DFT results

Formula & Symmetry & Case & Method & Remark & Result \\
\hline
tetragonal PbTiO$_{3}$ & P4mm, No. 99 & Ir substitutional on Pb & DFT-HSE06 & spin-orbit coupling matters here, and is left out; less sure for a partly filled d or f shell; the host's gap is unsure & transition level above valence band (+2/+1) 0.68 eV; transition level below conduction band (+2/+1) 2.43 eV; transition level above valence band (+1/0) 1.08 eV; transition level below conduction band (+1/0) 2.03 eV; transition level above valence band (0/-1) 1.42 eV; transition level below conduction band (0/-1) 1.69 eV \\
interstitial O atom close to the interface between SiO$_{2}$ and 4H-SiC(11$\bar{2}$0) & - & 1.4 Å into the 4H-SiC from interface 1, bonded to 2 Si at charge +2, bonded to 3 Si at charge -2 & DFT-HSE06 & one site in one model; one charge is only metastable; includes a wider rearrangement of the stack; the defect moves or rebonds away from this site; this method missed its lab check; includes rebonding & vertical level above valence band of 4H-SiC (charge -1 to 0) 1.84 eV; relaxation energy after the vertical transition (charge -1 to 0) 1.90 eV; mass-weighted displacement ΔQ between the charge states (0/-1) 5.4 amu^½ Å \\
an extra Ge atom in silicon-rich hydrogenated amorphous silicon nitride (SiN:H) with 13% H & - & charge +2, mean over cells' lowest sites & DFT-r2SCAN & this method missed its lab check; the glass is a bond-switching model & distance from Ge to its nearest atom 1.83 Å \\
amorphous In-Ga-Zn-O (In:Ga:Zn = 1:1:2) & - & O atom (bonded to 1 In, 1 Ga and 2 Zn; to 1 In, 1 Ga and 1 Zn without the defect; 2.58 Å from the defect) at an O vacancy holding two H (charge 0; as two H on metals; the missing O was bonded to 1 Ga and 2 Zn; nearest metals Ga at 1.9 Å, Zn at 1.9 Å, Zn at 2.1 Å, Zn at 3.1 Å and Ga at 3.3 Å) & LAK on r2SCAN geometries & such values missed their lab check; a learned potential made the glass & quadrupole coupling C_Q of ¹⁷O 3.76 MHz \\
Si(111), with one Br on each top Si atom & - & etch step (*Si)3SiBr + H2O(g) + H2O(g) → (*Si)3Si(OH) + HBr(g) + H2O(g) (H2O replacing Br, with a second H2O as the proton's relay), 1.15 nm² cell & rev-vdW-DF2//r2SCAN+rVV10 & r2SCAN+rVV10 missed its lab check on barriers & activation barrier (from the adsorbed state) 1.44 eV; transition-state energy (relative to the separated reactants) 0.95 eV; reverse barrier (from the adsorbed products) 1.58 eV \\
AlN(0001) with F:Al(top) = 3:4 & - & etch step *AlF + HF(g) → *AlF-F + H (on 1 N) (HF splitting its H-F bond), at a site with one Al that starts bonded to F at 1.67, N at 1.91, N at 1.93 and N at 1.93 Å, 1.00 nm² cell & r2SCAN+rVV10 & the polar slab has an unscreened field & change in the cell's outward dipole (with the products adsorbed, from the surface before the step) 0.06 e Å \\
bare Ta(110) & - & surface Ta atom (bonded to H and 10 Ta; level with the adsorbate-free surface's top heavy atom) beside reacted SiMe2(NMe2)2 (split into C4H12NSi (on Ta), C2H5N (on Ta) and H (on Ta)), coverage 0.81 per nm² & r2SCAN ΔSCF on r2SCAN+rVV10 geometries & its lab check passed, but had no case like this; other products may be lower & core-level Ta 4f7/2 binding energy (from the Fermi level, calibrated to one measured line) 21.91 eV; core-level Ta 4f7/2 binding-energy shift (relative to the substrate's own line) 0.35 eV; initial-state part of the Ta 4f7/2 shift (relative to the substrate's own line) 0.44 eV; final-state (screening) part of the Ta 4f7/2 shift (relative to the substrate's own line) -0.09 eV \\
amorphous indium gallium oxide with an atomic In:Ga ratio of 1:2 & - & O atom (bonded to 3 Ga; 2.74 Å from the defect) at an O vacancy holding one H (charge -1; as H on metal; the missing O was bonded to 3 Ga; nearest metals Ga at 1.6 Å, Ga at 2.1 Å, Ga at 2.9 Å, In at 3.1 Å and In at 3.4 Å) & DFT-r2SCAN & such values missed their lab check; a learned potential made the glass; metals trap two of the electrons, and in HSE06 such forms are almost never as stable as charge +1; includes a lasting rearrangement of the glass & quadrupole coupling C_Q of ¹⁷O 6.73 MHz; field-gradient asymmetry η 0.16 \\
InGaZnO$_{4}$ (amorphous, low density, 5.24 g/cm³) & - & O atom (bonded to 2 In and 2 Zn; 2.69 Å from the defect) at an O vacancy with one H 2.4 Å away (charge -1; as H on metal; the missing O was bonded to 1 Ga and 2 Zn; the metals nearest to the vacant site are Zn at 1.5 Å, Ga at 1.6 Å, Zn at 1.6 Å, Zn at 3.5 Å and Ga at 3.6 Å) & DFT-r2SCAN & such values missed their lab check; a learned potential made the glass; metals trap two of the electrons, and in HSE06 such forms are almost never as stable as charge +1 & quadrupole coupling C_Q of ¹⁷O -1.54 MHz; field-gradient asymmetry η 0.85 \\
amorphous Al2O3 on amorphous SiO2 & - & O atom (bonded to 3 Al at 1.76 to 1.81 Å; 3.2 Å from the defect's centre; 0.3 Å into the amorphous Al2O3 from the interface) at interstitial H (charge +1; 1.5 Å into the amorphous SiO2 from the interface) in a stack & HSE06 ΔSCF & atoms' shifts narrowly missed their lab check; one small model of the interface; includes a wider rearrangement of the stack; not converged with the cell's size & core-level O 1s binding-energy shift (relative to the mean line inside the amorphous Al2O3 without the defect) 1.14 eV \\
HfSiO4 & I41/amd & Al on Si's site next to Y on Hf's site, charge -1, spin 1/2, about Cs symmetry, nucleus: Si with 4 O at 1.62 to 1.63 Å, 3.49 Å from the atom with the most spin, mean of 2 alike & PBEsol on HSE06 geometries & the isotropic part lacks core polarization & isotropic ²⁹Si hyperfine coupling a 1.87 MHz; axial ²⁹Si hyperfine coupling b (A∥ = a + 2b) -0.20 MHz \\
the reaction Ru(acac)2(CO)2* → Ru(CH3C(O)CC(CH3)O)(acac)(CO)2* + H* on Al-terminated RuAl(100) precovered with 14.9 Al per nm² & - & 1.61 nm² cell, acac: acetylacetonate & harmonic transition-state theory on RPBE//rev-vdW-DF2 & the layer is metastable; may be too fast, as any rise to the separated fragments isn't counted & log10 of the reaction probability per collision from the gas (300 °C) -25.1 \\